Computed values

According to PBEsol on HSE06 geometries, P_N–Mn_Ga in wurtzite GaN (P6_3mc, no. 186) (charge +2, spin 1, about C3v symmetry, nucleus: Mn with 3 N at 1.80 Å and 1 P at 2.16 Å, part of the defect and with the most spin) (remark: transition-metal guests' couplings missed their lab check; the orbital term is left out, and may be large) has an isotropic ⁵⁵Mn HFC a_iso of -68.8 MHz and a dipolar part T of the ⁵⁵Mn hyperfine interaction (A∥ = a_iso + 2T) of 38.4 MHz.